Calculated properties

When Ga on Hf's site next to a vacancy of O in HfZrO4 (Pc) (an ordered alloy, in its lowest form at each charge) is calculated with HSE06 (remark: the supercell may bias an open shell's anisotropy; not checked against measurements), the CTL (+2/+1) referenced to the valence band edge, cell volume changed hydrostatically by -1.5% is 0.508 eV, the CTL (+2/+1) referenced to the valence band edge, cell volume changed hydrostatically by +1.5% is 0.537 eV, the (+2/+1) charge transition level above the VBM at -2% biaxial strain in the (001) plane is 0.519 eV, the (+2/+1) charge transition level above the VBM at +2% biaxial strain in the (001) plane is 0.535 eV, the defect level E(+2/+1) − Ev, uniaxially stressed along [100] to -1% strain is 0.494 eV and the defect level E(+2/+1) − Ev, uniaxially stressed along [100] to +1% strain is 0.540 eV.
When an isolated slab with 8 metal-atom layers built from bulk ferroelectric Pca21 HfO2 in the (011) orientation (polar axis c, with 1 × (Cl⁻ added on the positive face and H⁺ added on the negative face) per 37 Å² cell) is calculated with r2SCAN+rVV10 (remark: not checked against measurements; sensitive to the arrangement of H), the vacuum level step across the film (positive-polarization side minus negative-polarization side) is 2.72 eV.
When Sb on B's site in zinc-blende BP (F-43m) (charge +2, no free-carrier scattering, 1e20 defects/cm³) is calculated with r2SCAN + T-matrix and Boltzmann transport (remark: this method missed its lab check on dopants that give free carriers), the defect contribution to the mean phonon scattering rate at 1.5 THz is 0.61 ns⁻¹, the defect contribution to the mean phonon scattering rate at 2 THz is 2.6 ns⁻¹, the defect contribution to the mean phonon scattering rate at 3 THz is 44 ns⁻¹, the defect contribution to the mean phonon scattering rate at 4 THz is 690 ns⁻¹, the defect contribution to the mean phonon scattering rate at 6 THz is 66 ns⁻¹ and the defect contribution to the mean phonon scattering rate at 8 THz is 110 ns⁻¹.
When gaseous B(CH2Ph)Cl2⁻ (doublet, anion of: (benzyl)dichloroborane) is calculated with ωB97X-D3(BJ), the ZPVE is 3.391 eV.
When the boron-hydrogen pair (B_Si–H_i) in β-Si3N4 (#176) (charge 0, C1 symmetry, local vibrational mode: the 3rd highest of 4, mainly a stretch of N-B) is calculated with r²SCAN (remark: may lie within the host's longitudinal optical band), the proportion of the vibrational mode's kinetic energy localised on the boron of the defect is 0.41, the squared amplitude of the normalised mass-weighted eigenvector on one N atom at a distance of 1.47 Å from the defect B is 0.23, the proportion of the vibrational mode's kinetic energy localised on the hydrogen of the defect is 0.06, the squared amplitude of the normalised mass-weighted eigenvector on one N atom at a distance of 1.50 Å from the defect B is 0.04, the squared amplitude of the normalised mass-weighted eigenvector on one N atom at a distance of 1.52 Å from the defect B is 0.02 and the angle of the mode eigenvector to the crystallographic c axis at the defect's boron atom is 78 °.
When a C atom (in C6H15O3Si; bonded to 3 H and C; one of 3 alike) of reacted Si(OEt)4 (split into C6H15O3Si (on O and Zn) and C2H5O (on Zn)) on bare amorphous InGaZnO4 (coverage 0.86 per nm²) is calculated with PBEsol ΔSCF on r2SCAN+rVV10 geometries (remark: not checked against measurements; one small patch, and a learned potential made the glass; other products may be lower), the core-level C 1s binding-energy shift (relative to C bonded to 3 H and C in gaseous Si(OEt)4) is -0.07 eV.
We ran HSE06-D3(BJ)//r2SCAN+rVV10 on the reaction O-H* + WCl5 → O-WCl4* + HCl on amorphous Al2O3 with 7.2×10¹⁴ OH/cm² (1.11 nm² cell) (remark: r2SCAN+rVV10 missed its lab check on barriers; a lower path may exist; includes a surface proton's move; one patch of a glass that a learned potential made; the adsorbed molecule has a nearly broken bond; the slab has a lower form) and found that its activation barrier from the adsorbed state is 0.87 eV.
We ran ωB97M-V//r2SCAN+rVV10 on HBr adsorbed on a free monolayer of WS2 (coverage 0.72 per nm², intact) (remark: not checked against measurements) and found that its adsorption energy, defined as E(adsorbate/surface) − E(surface) − E(free adsorbate) is -0.18 eV.
When a single Mo adatom on Mo(110) under 1.5% of biaxial compression is calculated with r2SCAN+rVV10 (remark: not checked against measurements), the lowest hopping diffusion barrier is 0.585 eV.
We ran PBEsol on interstitial carbon in the asymmetric (-5 -3 4)/(-3 2 1) boundary with 31° misorientation in θ-phase CuAl2 (site ranked 31 of 95 from the most stable by a learned potential, 0.91 solute atoms per nm²) (remark: not checked against measurements) and found that its solute segregation energy with respect to its preferred site in bulk CuAl2 (negative = favourable) is 0.19 eV.
When the gas-phase dissociative ionization e⁻ + Zr(MeCp)Me(OMe) → Zr(MeCp)Me⁺ + OCH3 + 2 e⁻ is calculated with PBE0-D3(BJ)//ωB97X-D3(BJ) (remark: not checked against measurements), the thermochemical onset at 0 K is 10.52 eV.
When the reaction Mo(PhEt)2 → C16H19Mo* + H* (by C-H scission, on the surface's metal atoms; Mo(PhEt)2 = bis(ethylbenzene)molybdenum) at a full inhibitor layer of 3-hexyne (bound by hexyne → C6H9* + ½ H2; 2.8 per nm²), less one molecule per cell, on TiN(100) (clean surface) (1.78 nm² cell) is calculated with optB88-vdW//r2SCAN+rVV10 (remark: not checked against measurements; a structure isn't fully relaxed; an unconfirmed saddle), the ETS relative to the separated reactants is 0.31 eV and the change in transition-state energy due to the inhibitor (inhibited − uninhibited, most favorable site on each) is 0.42 eV.
We ran rev-vdW-DF2 on the reaction Al(iPr-amd)(C2H5)* → Al(iPr-amd)* + C2H5* on Al/Ni-terminated NiAl(110) (iPr-amd: N,N'-diisopropylacetamidinate) (remark: this method missed its lab check) and found that its reaction barrier measured from the adsorbed reactant is 0.66 eV.
When a Si atom (bonded to 4 O at 1.61 to 1.64 Å; 1.8 Å into the amorphous SiO2 from the Si/SiO2 interface at the channel's upper face) in a stack of ZrO2 on SiO2/Si(001) is calculated with PBEsol ΔSCF on HSE06 geometries (remark: atoms' shifts narrowly missed their lab check; one small model of the interface; the frozen core made Si's shifts 12% too large in test molecules; includes this model's interface dipole), the Si 2p core-electron binding energy shift (ΔCEBE), with the average inside the silicon set to zero is 3.40 eV, the ΔEB(Si 2p, initial state) relative to the Si interior mean is 1.54 eV and the final-state contribution to the Si 2p core-level shift relative to the mean line inside the silicon is 1.86 eV.
When an interstitial nickel atom (Ni_i) in B1 MgO is calculated with r2SCAN with HSE06 band edges (remark: a lower state may be missing; a further charge may be stable), the lowest stable defect charge state is 0.00 e.
We ran r2SCAN on HSE06 geometries on Li on Zn's site next to a vacancy of Zn in wurtzite ZnO (P63mc) (charge -2, spin 1/2, about C1 symmetry, nucleus: Zn with 4 O at 1.95 to 1.97 Å, 1.97 Å from the atom with the most spin) (remark: the isotropic part lacks core polarization) and found that its ⁶⁷Zn isotropic hyperfine interaction A_iso is -23.0 MHz and its axial hyperfine parameter b(⁶⁷Zn) (where A∥ = a + 2b) is -2.35 MHz.
We ran scalar-relativistic r2SCAN on a free pair of neutral bromine and iodine atoms (lowest electronic state found) and found that its energy separation of the two lowest-lying electronic configurations found at an internuclear distance of 0.35 Å is 0.26 eV, its energy separation of the two lowest-lying electronic configurations found at an internuclear distance of 0.4 Å is 0.64 eV, its energy separation of the two lowest-lying electronic configurations found at an internuclear distance of 0.45 Å is 0.29 eV, its energy separation of the two lowest-lying electronic configurations found at an internuclear distance of 0.5 Å is 0.23 eV and its energy separation of the two lowest-lying electronic configurations found at an internuclear distance of 0.7 Å is 0.36 eV.
We ran optB88-vdW//r2SCAN+rVV10 on SiCl4 adsorbed on Si(100)-(2×1), with one H on each dimer atom (1.18 nm² cell) (remark: not checked against measurements) and found that its non-dissociative adsorption energy (negative if bound) is -0.43 eV.
We ran harmonic transition-state theory on r2SCAN+rVV10//rev-vdW-DF2 on the reaction COOH* → CO2* + H* on Ir(211) (remark: the same calculation in rev-vdW-DF2 missed its lab check on barriers) and found that its log10 of the rate constant of the forward reaction in s⁻¹ at 200 °C is 3.6, its log10 of the rate constant of the forward reaction in s⁻¹ at 300 °C is 5.3, its log10 of the rate constant of the forward reaction in s⁻¹ at 400 °C is 6.5 and its base-10 logarithm of the per-site reverse rate constant in s⁻¹ at 300 °C and unit coverages is 3.3.
When a surface O atom (bonded to 2 H and Zr; donating an H bond to S; 0.4 Å above the adsorbate-free surface's top heavy atom) beside reacted PhSH (split into C6H5S (on Zr) and H (on O)) on hydroxylated monoclinic ZrO2(-111), with 4.5 bridging OH per nm² (coverage 0.75 per nm²) is calculated with PBEsol ΔSCF on r2SCAN+rVV10 geometries (remark: its lab check passed, but had no case like this; other products may be lower), the O 1s BE (vs. E_vac of the adsorbate-free surface, one-point calibration to experiment) is 537.81 eV and the binding energy offset of the oxygen 1s photoemission peak from the substrate's own peak is 2.98 eV.
When a 6-atom Ir cluster on α-cristobalite SiO2(101) with 4.9 F per nm² (unreacted with the surface) is calculated with HSE06+D3(BJ)//r2SCAN+rVV10 (remark: the same calculation in r2SCAN+rVV10 missed its lab check; rests on an intact structure that is metastable against reacting with the surface; the program warned about an electronic state; the flat form isn't level), the energy of the heaped or upright form less the flat-lying form is -1.31 eV.
We ran HSE06 on r2SCAN+rVV10 geometries on tetragonal (P42/nmc) Hf0.5Zr0.5O2 with Ce on 6.25% of the cation sites (clamped to the polar phase's (111) plane at +2% biaxial strain, in its own lowest orientation, one quasi-random Hf15Zr15Ce2O64 cell) (remark: the same calculation in r2SCAN+rVV10 missed its lab check; the tetragonal cell is distorted, and is tetragonal only on average) and found that its total energy difference with respect to the Pca2_1 ferroelectric film is 22.1 meV per formula unit.
When the Σ83 (735)[11-2] symmetric tilt grain boundary in fcc Rh is calculated with r²SCAN, the distance from the centre of the largest interstitial void to the nearest atomic nucleus is 2.19 angstrom.
When InGaZnO4 (R3m) with Zr on 11.1% of the In sites (1.4×10²¹ cm⁻³) (crystal with Ga and Zn in separate layers, periodic array of neutral dopants, at the undoped r2SCAN lattice, no spin-orbit coupling) is calculated with r²SCAN (remark: not checked against measurements), the EF − E_CBM is 1.278 eV.